When tetragonal AlZn2CuS4 in #121 is calculated with r²SCAN+rVV10, the density is 3.87 g/cc, the formation energy ΔEcp relative to the most competing phases is 1 meV atom⁻¹ and the E_coh is 3.91 eV per atom.